Simulation summary

ZnGa2Te3S in P1 (at 300 K) was studied in r2SCAN+rVV10, where its lattice thermal conductivity equals 7.0 W/(m K), its isotopically pure lattice thermal conductivity equals 7.2 W/(m K), its lattice thermal conductivity in 100 nm grains equals 3.4 W/(m K), its lattice thermal diffusivity equals 4.9 mm²/s, its isochoric heat capacity equals 1.42 MJ/(m³ K) and its heat capacity weighted anharmonic linewidth percent of frequency equals 1.1. Within r2SCAN+rVV10, Ba<sub>3</sub>SnP<sub>3</sub> in P2<sub>1</sub>/c (absolute temperature 300 K) is found to have a lattice thermal conductivity of 0.77 W/(m K), an isotopically pure lattice thermal conductivity of 0.77 W/(m K), a lattice thermal conductivity in 100 nm grains of 0.63 W/(m K), a lattice thermal diffusivity of 0.62 mm²/s, an isochoric heat capacity of 1.25 MJ/(m³ K) and a heat capacity weighted anharmonic linewidth percent of frequency of 3.3. FeCrIrO<sub>6</sub> in P-31c (absolute temperature 300 K) was studied in r2SCAN+U, where its lattice thermal conductivity equals 5.8 W/(m K), its isotopically pure lattice thermal conductivity equals 5.8 W/(m K), its lattice thermal conductivity in 100 nm grains equals 4.2 W/(m K), its lattice thermal diffusivity equals 1.9 mm²/s, its isochoric heat capacity equals 3.02 MJ/(m³ K) and its heat capacity weighted anharmonic linewidth percent of frequency equals 1.8. Within r²SCAN, Eu<sub>2</sub>SiO<sub>3</sub>Cl<sub>2</sub> in I4/m (absolute temperature 300 K) is found to have a lattice thermal conductivity (a) of 0.74 W/(m K), a lattice thermal conductivity (b) of 0.74 W/(m K) and a lattice thermal conductivity (c) of 0.83 W/(m K). Within r2SCAN+rVV10, Rb2MoS4 in Pnma (at 300 K) is found to have a lattice thermal conductivity of 0.44 W/(m K), an isotopically pure lattice thermal conductivity of 0.45 W/(m K), a lattice thermal conductivity in 100 nm grains of 0.41 W/(m K), a lattice thermal diffusivity of 0.35 mm²/s, an isochoric heat capacity of 1.28 MJ/(m³ K) and a heat capacity weighted anharmonic linewidth percent of frequency of 6.0. Within r2SCAN+rVV10, BaB<sub>2</sub>Se<sub>4</sub> in Cc (absolute temperature 300 K) is found to have a lattice thermal conductivity (a) of 0.83 W/(m K), a lattice thermal conductivity (b) of 0.59 W/(m K) and a lattice thermal conductivity (c) of 1.4 W/(m K). Within r2SCAN+rVV10, Rb<sub>4</sub>SiTe<sub>4</sub> in P4<sub>2</sub>/nmc (absolute temperature 300 K) is found to have a lattice thermal conductivity (a) of 0.60 W/(m K), a lattice thermal conductivity (b) of 0.60 W/(m K) and a lattice thermal conductivity (c) of 0.58 W/(m K). Within r²SCAN, ZnPtIrO6 in P-31c (at 600 K) is found to have a lattice thermal conductivity of 3.0 W/(m K), an isotopically pure lattice thermal conductivity of 3.0 W/(m K), a lattice thermal conductivity in 100 nm grains of 2.5 W/(m K), a lattice thermal diffusivity of 0.88 mm²/s, an isochoric heat capacity of 3.46 MJ/(m³ K) and a heat capacity weighted anharmonic linewidth percent of frequency of 3.6. Within r2SCAN+rVV10, Cs<sub>2</sub>NaScP<sub>2</sub> in Ibam (absolute temperature 600 K) is found to have a lattice thermal conductivity of 0.88 W/(m K), an isotopically pure lattice thermal conductivity of 0.88 W/(m K), a lattice thermal conductivity in 100 nm grains of 0.78 W/(m K), a lattice thermal diffusivity of 0.66 mm²/s, an isochoric heat capacity of 1.33 MJ/(m³ K) and a heat capacity weighted anharmonic linewidth percent of frequency of 4.6. Mg<sub>3</sub>MoO<sub>6</sub> in R-3 (absolute temperature 300 K) was studied in r²SCAN, where its lattice thermal conductivity equals 3.3 W/(m K), its isotopically pure lattice thermal conductivity equals 3.3 W/(m K), its lattice thermal conductivity in 100 nm grains equals 2.7 W/(m K), its lattice thermal diffusivity equals 1.1 mm²/s, its isochoric heat capacity equals 2.86 MJ/(m³ K) and its heat capacity weighted anharmonic linewidth percent of frequency equals 4.8. MgZnO2 in P3m1 (at 600 K) was studied in r²SCAN, where its lattice thermal conductivity (a) equals 23 W/(m K), its lattice thermal conductivity (b) equals 23 W/(m K) and its lattice thermal conductivity (c) equals 16 W/(m K). Within r2SCAN+U, YBi<sub>2</sub>FeO<sub>6</sub> in R3 (absolute temperature 300 K) is found to have a lattice thermal conductivity (a) of 1.9 W/(m K), a lattice thermal conductivity (b) of 1.9 W/(m K) and a lattice thermal conductivity (c) of 1.7 W/(m K).